Simulation summary

With rev-vdW-DF2 on r2SCAN+rVV10 geometries, we obtain for one triplet O2 molecule in low-k organosilicate glass (SiCOH) with a 2:3 CH3:Si ratio (Si27C18O45H54 supercell) (remark: not checked against measurements; the glass is a bond-switching model; the search can miss sites where the gas takes an electron or reacts) a ΔE_sol (free gas → lowest-energy site, negative if exothermic, median over 5 cells) of -0.23 eV. With PBE0-D3(BJ) on r2SCAN+rVV10 geometries, we obtain for one NO molecule in densified glassy SiO2 (remark: not checked against measurements; the glass is a bond-switching model; the search can miss sites where the gas takes an electron or reacts) a ΔE_sol (free gas → lowest-energy site, negative if exothermic, median over 5 cells) of -0.02 eV. With r2SCAN+rVV10, we obtain for one Kr atom in organosilicate glass (SiCOH) with CH2 as a quarter of its bridges (modelled as Si32C16O48H32) (remark: not checked against measurements; the glass is a bond-switching model) a ΔE_sol (free gas → lowest-energy site, negative if exothermic, median over 5 cells) of -0.29 eV and a ΔE_sol with ZPE (most stable site, relative to the free gas, < 0 if bound, median of 5 cells) of -0.29 eV. Calculations on one triplet O2 molecule in vitreous Si4O5N2 with PBE0-D3(BJ) on r2SCAN+rVV10 geometries (remark: not checked against measurements; a learned potential made the glass; the search can miss sites where the gas takes an electron or reacts) yield a ΔE_sol (free gas → lowest-energy site, negative if exothermic, median over 5 cells) of -0.09 eV. With r2SCAN on r2SCAN+rVV10 geometries, we obtain for one Kr atom in vitreous HfSiO4 (remark: not checked against measurements; a learned potential made the glass) a ΔE_sol (free gas → lowest-energy site, negative if exothermic, median over 5 cells) of 0.11 eV. With r2SCAN on r2SCAN+rVV10 geometries, we obtain for one He atom in amorphous silicon oxycarbide with 9% C and no H (modelled as Si42C10O64) (remark: not checked against measurements; the glass is a bond-switching model) a ΔE_sol (free gas → lowest-energy site, negative if exothermic, median over 5 cells) of 0.00 eV. Calculations on one N2 molecule in hydrogenated amorphous silicon carbonitride (SiCN:H) with 39% H (modelled as Si36N22C28H54) with r2SCAN+rVV10 (remark: not checked against measurements; the glass is a bond-switching model) yield a ΔE_sol (free gas → lowest-energy site, negative if exothermic, median over 5 cells) of -0.25 eV and a ΔE_sol with ZPE (most stable site, relative to the free gas, < 0 if bound, median of 5 cells) of -0.23 eV.